crystal; space group; functional; E_onset (direct absorption, α = 1/μm) [eV]; calculated absorption onset relative to the band gap [eV]; E_onset (direct absorption, α = 10/μm) [eV]; direct absorption coefficient at 589 nm [per μm]; theoretical maximum power conversion efficiency of a 0.5 μm thick solar cell from direct absorption [%]
CsInP2O7; P21/c; r2SCAN shifted to the HSE06 gap; 6.88; 0.89; 7.62; 0.00; 0.0
Cs2LiFe3F12; R-3m; r2SCAN+U shifted to the HSE06 gap; 4.75; 0.50; 5.74; 0.00; 0.0
C15H17IO3; P-1; r2SCAN+rVV10 shifted to the HSE06 gap; 4.19; 0.03; 4.40; 0.00; 0.0
RbTlBeCl4; P21/m; r2SCAN shifted to the HSE06 gap + spin-orbit coupling; 5.32; 0.06; 5.36; 0.00; 0.0